Calculated properties

hydroxylated MgO(111), with 13.1 bridging OH per nm², Cl atom (bonded to Si; one of 2 alike) of intact adsorbed SiCl4, coverage 1.09 per nm²
functional: HSE06 ΔSCF on r²SCAN+rVV10 geometries
remark: not checked against measurements; a bond of the surface opens
core-level Cl 2p3/2 binding-energy shift (relative to Cl bonded to Si in gaseous SiCl4): -4.48 eV

a free-standing (010) film of 6 cation layers cut from polar orthorhombic (Pmn21) HfO2, indexed on a 3.4 × 5.1 × 3.8 Å cell, bare
functional: r²SCAN+rVV10
remark: not checked against measurements; the k-mesh can miss a band edge
ionisation energy (mean of both faces): 8.23 eV
electron affinity (mean of both faces): 3.56 eV
theoretical band gap (counting any surface states): 4.67 eV

α-cristobalite SiO2(101) with 4.9 single silanols per nm², etch step (*CH2)2(*O)SiF + HCl(g) → (*CH2)(*O)SiClF + *CH3 (HCl breaking the Si-C back bond; CH2 in place of two of the site's O neighbours), 1.63 nm² cell
functional: r²SCAN+rVV10
length of the new Si-Cl bond in the product: 2.06 Å
length of the new C-H bond in the product: 1.08 Å

clean Ru(0001), ordered monolayer of the thiol C11H24OS (R-SH → RS* + ½ H2, R = 11-hydroxyundecyl), grafting density 4.54 molecules/nm², 2 per simulation cell
functional: BEEF-vdW on rev-vdW-DF2 geometries
remark: this kind of calculation missed its lab check; such changes were mostly too negative
change in work function on coating: -1.98 eV

amorphous InGaZnO4 (cooled at 270 K/ps), O atom (bonded to 3 In and 1 Ga; 2.72 Å from the defect) at an O vacancy holding one H (charge -1; as H on metal; the missing O was bonded to 2 In and 2 Zn; nearest metals Zn at 1.8 Å, In at 2.1 Å, Zn at 2.1 Å, In at 2.4 Å and Ga at 3.3 Å)
functional: DFT-r2SCAN
remark: not checked against measurements; a learned potential made the glass; it may ionize in a larger cell; metals trap two of the electrons, and in HSE06 such forms are almost never as stable as charge +1; without the cell's charged background, about 0.2 eV higher per unit of positive charge; with the core hole its sign may differ
initial-state O 1s binding-energy shift (relative to its element's mean in the defect-free film): 0.39 eV
initial-state O 1s binding-energy shift (relative to the same atom without the defect): 0.37 eV

Cu grain boundary diffusion along the Σ9 (221)[1-10] symmetric tilt boundary in fcc Au
functional: DFT-r2SCAN
remark: this method missed its lab check
migration barrier of the pair of substitutional Cu and a vacancy on Au sites (along [1-10]): 0.37 eV
migration barrier of the pair of substitutional Cu and a vacancy on Au sites (along [11-4]): 0.63 eV
migration barrier of the Cu interstitial or interstitialcy (along [1-10]): 0.45 eV

gaseous Ir(O)H2⁻, singlet, anion of: dihydridooxoiridium
functional: ωB97X-D3(BJ)
zero-point energy: 0.449 eV

Al/Rh-terminated RhAl(110) surface with adsorbed Al(N(CH₃)₂)2F
functional: detailed balance with unit sticking on optB88-vdW//rev-vdW-DF2
remark: the same calculation in rev-vdW-DF2 missed its lab check on binding energies
log10 of the desorption rate constant in s⁻¹ (200 °C): -10.3
log10 of the desorption rate constant in s⁻¹ (300 °C): -5.1
log10 of the desorption rate constant in s⁻¹ (400 °C): -1.5

GaAs (F-43m) with Ge on 1.56% of the Ga sites (3.4×10²⁰ cm⁻³), periodic array of neutral dopants, at the undoped r2SCAN lattice, no spin-orbit coupling
functional: TASK on r²SCAN geometries
remark: the same calculation in HSE06 missed its lab check
rise of the absorption edge (undoped host with as many electrons in rigid bands): 0.592 eV
optical effective mass (undoped host with as many electrons in rigid bands): 0.189 m_e
unscreened plasma energy (undoped host with as many electrons in rigid bands): 1.58 eV

β-Si₃N₄, point defect Agᵢ, lowest formation energy configuration for each q
functional: DFT-r2SCAN
remark: not checked against measurements
relaxation volume (charge 0): 5.1 Å³

theta-Al₂O₃, V_Al-V_O associate, charge +2, spin 3/2, on the Al site with 4 O at a mean 1.77 Å and the O site with 3 Al at a mean 1.83 Å, about Cs symmetry, nucleus: O with 3 Al at 1.79 to 1.94 Å, 4.77 Å from the atom with the most spin, mean of 2 alike
functional: r²SCAN on HSE06 geometries
remark: the ground state is unsure
quadrupole coupling eQVzz/h of ¹⁷O: -5.35 MHz
net spin on the atom (in its Voronoi cell): 0.417 electrons

a single Cu adatom at an A step (with a square microfacet), with Ge in every second site of its edge, of Cu(111)
functional: transition-state theory on r²SCAN+rVV10
remark: this method missed its lab check on barriers; the added element's arrangement is assumed
rate per path of hopping along the step's foot (25 °C): 4.5e+06 s⁻¹
rate per path of hopping along the step's foot (100 °C): 7.1e+07 s⁻¹
rate per path of hopping along the step's foot (250 °C): 1.6e+09 s⁻¹
rate per path of hopping along the step's foot (400 °C): 9.2e+09 s⁻¹